1. Pd2SeS3 (P21), (100) surface, 11.5 Å film: DFT (r2SCAN) ionisation energy 5.0 eV
2. Cd2Hg2ZnSe5 (I-4m2), (100) surface, 6.4 Å film: HISS ionisation energy 6.0 eV
3. BaTa2O6 (C2/m), (110) surface, 14.3 Å film: hybrid DFT (HSE06) ionisation energy 7.6 eV
4. Ga2SSeTe (Cc), (010) surface, 10.3 Å film: DFT (r2SCAN) ionisation energy 5.5 eV
5. ordered MoS0.5Se0.5Te, neutral tellurium-site vacancy (site 2 of 2) in a sheet, 36-atom cell: TASK (remark: doubtful) ionisation energy 5.2 eV
6. ordered Ga0.75Al0.25As0.75Sb0.25 (R3m, #160), (11-20) surface, 4.1 Å film: DFT (PBEsol) ionisation energy 5.2 eV
7. TlY2RbS4 (P-6m2, #187), (11-20) surface, 10.0 Å film: HISS ionisation energy 4.9 eV
8. MnInF3 (Ama2, #40), (100) surface, 6.1 Å film: hybrid DFT (HSE06) (remark: not the ground state) ionisation energy 6.0 eV